Computed values

At the DFT-PBEsol level, InBi [Pmmn] (-3% (001) biaxial strain) shows an electronic density of states at the Fermi level N(E_F) of 0.458 states/eV per atom and a mean biaxial stress (tension positive) of -0.855 GPa.

At the DFT (LDA) level, Ti2Se3Te [P3m1] (-0.5% (0001) biaxial strain) shows an electronic density of states at the Fermi level N(E_F) of 0.474 states/eV per atom, a strain energy of 0.479 meV atom⁻¹ and a mean biaxial stress (tension positive) of -0.577 GPa.